## interstitial O in amorphous InGaZnO4, charge -1, with O bonded to Ga at 1.93 Å, Zn at 1.96 Å, Zn at 2.02 Å
r2SCAN meta-GGA results
remark: a learned potential made the glass
net charge on that O (Bader partitioning): -0.92 e